First-principles data

compound; symmetry; system; theory; remark; result
BaNiSi; P4/nmm; (100) surface, 4.0 Å film; PBEsol+DMFT; -; "maximum long-time d-shell magnetic moment in the paramagnetic phase 0.020 Bohr magnetons; maximum instantaneous local moment of a d shell 0.937 Bohr magnetons"
Sr2TiRuO6; Fm-3m, No. 225; -; PBEsol+DMFT; -; "maximum long-time d-shell magnetic moment in the paramagnetic phase 1.541 Bohr magnetons; maximum instantaneous local moment of a d shell 1.983 Bohr magnetons"
titanium trisulfide (TiS3); P21/m, No. 11; substitutional lead impurity at the sulfur site (site 3 of 3), 1-in-24 replacement; PBEsol+DMFT; -; "maximum long-time d-shell magnetic moment in the paramagnetic phase 0.319 Bohr magnetons; maximum instantaneous local moment of a d shell 1.501 Bohr magnetons"
FePt2Ni; I-4m2, No. 119; (1 0 0) facet, 5.6 Å thick film; PBEsol+DMFT; -; "maximum long-time d-shell magnetic moment in the paramagnetic phase 2.955 Bohr magnetons; maximum instantaneous local moment of a d shell 3.068 Bohr magnetons"
ZrPdTe4; P-3m1, No. 164; substitutional molybdenum impurity at the zirconium site, 1-in-4 replacement; PBEsol+DMFT; -; "maximum long-time d-shell magnetic moment in the paramagnetic phase 2.202 Bohr magnetons; maximum instantaneous local moment of a d shell 2.668 Bohr magnetons"
LaFeAl2O6; R3, No. 146; -; PBEsol+DMFT; not the ground state; "maximum long-time d-shell magnetic moment in the paramagnetic phase 4.752 Bohr magnetons; maximum instantaneous local moment of a d shell 4.775 Bohr magnetons"
Ni3Cu4; C2/m, No. 12; (0 0 1) facet, 10.4 Å thick film; PBEsol+DMFT; -; "maximum long-time d-shell magnetic moment in the paramagnetic phase 0.405 Bohr magnetons; maximum instantaneous local moment of a d shell 1.008 Bohr magnetons; quasiparticle mass enhancement factor m*/m_b 2.376"
TbNiSb2; P4/nmm, No. 129; -; PBEsol+DMFT; -; "maximum long-time d-shell magnetic moment in the paramagnetic phase 0.070 Bohr magnetons; maximum instantaneous local moment of a d shell 0.954 Bohr magnetons; quasiparticle mass enhancement factor m*/m_b 1.177"
MgMn2P2O8F2; P-1; neutral O vacancy (site 4 of 4), 30-atom cell; PBEsol+DMFT; -; "maximum long-time d-shell magnetic moment in the paramagnetic phase 4.554 Bohr magnetons; maximum instantaneous local moment of a d shell 4.606 Bohr magnetons"
V5Ni; Cmmm, No. 65; -; PBEsol+DMFT; -; "maximum long-time d-shell magnetic moment in the paramagnetic phase 0.344 Bohr magnetons; maximum instantaneous local moment of a d shell 1.942 Bohr magnetons; quasiparticle mass enhancement factor m*/m_b 1.335"
La3Co3Bi; P63/m, No. 176; (0001) facet, 6.3 Å thick film; PBEsol+DMFT; -; "maximum long-time d-shell magnetic moment in the paramagnetic phase 0.198 Bohr magnetons; maximum instantaneous local moment of a d shell 1.428 Bohr magnetons; quasiparticle mass enhancement factor m*/m_b 1.286"
Mn5FeGe3; P63/mcm; -; PBEsol+DMFT; -; "maximum long-time d-shell magnetic moment in the paramagnetic phase 3.095 Bohr magnetons; maximum instantaneous local moment of a d shell 3.362 Bohr magnetons"